MgIn2GeN4 (I-42m) | M06-SX | calculated electronic band gap 2.33 eV
Na₂InBiI₆ (No. 146) | M05 | calculated electronic band gap 3.18 eV
Cs2Hg2Br2I3Cl (Pm), +1.6% uniaxial strain along [001] | r2SCAN (remark: doubtful: the cell may not be fully relaxed) | calculated electronic band gap 2.49 eV
BiAgSeTe (No. 166) | HSE06 | calculated electronic band gap 0.96 eV
Ag₃AlGa₂S₆ (No. 157), P31m site ordering, fraction of unlike pairs = 33% | HSEsol | calculated electronic band gap 1.82 eV
simple hexagonal Ge | SOGGA | calculated electronic band gap 0.00 eV
Ti₃S₄Te₂ (No. 164), (0001) in-plane biaxial strain of -2.25% | mBEEF | calculated electronic band gap 0.00 eV
ordered Ga₀.₅Al₀.₅N (No. 186) | r2SCAN | calculated electronic band gap 3.18 eV
ordered Ga₂Se₀.₅Te₂.₅ (No. 44) | MN12-L | calculated electronic band gap 0.00 eV
K4ThO4 (C2/m) | mBEEF | calculated electronic band gap 1.42 eV
K₂HfCu₂S₄ (No. 12) | HSE06 | calculated electronic band gap 1.09 eV
CrTi₂SiC₄ (No. 156) | SCAN | calculated electronic band gap 0.00 eV